Simulation summary

a-InGaZnO4 at a low density of 4.75 g/cm³, In atom (bonded to 5 O at 2.04 to 2.23 Å) (the lower in coupling of 2 such), defect-free, melt-quenched sample 8
functional: LAK on r²SCAN geometries
remark: such values missed their lab check, which had only other elements; a learned potential made the glass
quadrupole coupling C_Q of ¹¹⁵In: -303 MHz